Crystal	System	Theory	Remark	Result
HCOOH adsorbed on Ir(211)	-	rev-vdW-DF2	this method missed its lab check	adsorption energy E$_{ads}$ (negative = bound) -1.11 eV; formation energy relative to H$_{2}$O(g), CH$_{4}$(g) and H$_{2}$(g) 0.85 eV
the gas-phase dissociation GeMe2(tBu)⁺ → GeMe2⁺ + tBu	-	ωB97M-V//ωB97X-D3(BJ)	not checked against measurements	ΔE of dissociation at 0 K 3.40 eV
gallium mononitride	defect pair of interstitial fluorine and substitutional oxygen on the nitrogen site, charge +1, spin 1/2, about C1 symmetry, nucleus: F with 1 Ga at 1.84 Å, part of the defect, 2.18 Å from the atom with the most spin	HSE06	this charge is never the stable one; in a test radical the isotropic part was over 25% off the all-electron value	¹⁹F principal hyperfine coupling constant (smallest in magnitude) 182 MHz; ¹⁹F principal hyperfine coupling constant (intermediate in magnitude) 183 MHz; ¹⁹F hyperfine A-tensor eigenvalue with the largest absolute value 537 MHz; core-polarization contribution to the isotropic ¹⁹F hyperfine constant -76.7 MHz
Si substituting for Ti at the coincidence interface of C54 TiSi2(001) with two sheets of graphene	one antisite atom per 0.59 nm², matched at 1:4 surface cells, rotated by 0.1°, graphene strained by -2.8% and -3.4%, with a the shortest axis and c the longest	RPBE+D4	not checked against measurements; an idealized interface, with no sites tried inside the graphene; the antisite atom relaxes over 1 Å off that site	lowest segregation energy, referenced to a substitutional site in bulk TiSi$_{2}$ (negative values favour segregation) -2.93 eV